Calculated properties

1. SnSSe (C2/m), free-standing 2D crystal, 2 monolayers: r2SCAN+D3(BJ) cleavage energy 0.30 J/m2
2. Al2Si2P3Br3 (P31m), sheet, 4 layers: r2SCAN+D3(BJ) cleavage energy 0.22 J/m2
3. SnI₂O₆F₂ (P2₁), free-standing 2D crystal, layer number N = 1: HSE06+D3 cleavage energy 0.34 J/m2
4. ZrMoS2Te2 (Cm), sheet, 2 layers: r2SCAN+D3(BJ) cleavage energy 0.46 J/m2
5. CuI (P-3m1), sheet, 2 layers: r2SCAN+D3(BJ) cleavage energy 0.30 J/m2
6. YFBr₂ (Immm), free-standing 2D crystal, 3 monolayers: MACE-MPA-0+D3(BJ) (machine-learned potential) cleavage energy 0.22 J/m2
7. titanium(I) fluoride (R3̄m), free-standing 2D crystal, layer number N = 1: r2SCAN+D3(BJ) cleavage energy 0.45 J/m2
8. WMoS3Se (Cm), sheet, 2 layers: rVV10 cleavage energy 0.48 J/m2
9. HfTa2TiSe8 (Cm), sheet, 2 layers: rVV10 cleavage energy 0.48 J/m2
10. Mg₂Ga₂S₅ (P3̄m1), free-standing 2D crystal, 2 monolayers: PET-OMAD-S+D3(BJ) (machine-learned potential) cleavage energy 0.41 J/m2
11. VSn2Se6 (R-3), sheet, 1 layer: r2SCAN+D3(BJ) (remark: not the ground state; doubtful: the cells may differ in a second way, such as a distortion that only some of them made, so their differences needn't come from the stated change) cleavage energy 0.35 J/m2
12. ZnAs₂F₁₂ (P1̄), free-standing 2D crystal, layer number N = 1: HSE06+D3 cleavage energy 0.14 J/m2